Calculated properties

- Pt2GeSi (space group P2_1/m): SevenNet-l3i5 (machine-learned potential) E_f -0.60 eV/atom
- Ge2SSe (space group P2_1/m): SCAN CBM effective mass 0.26 m₀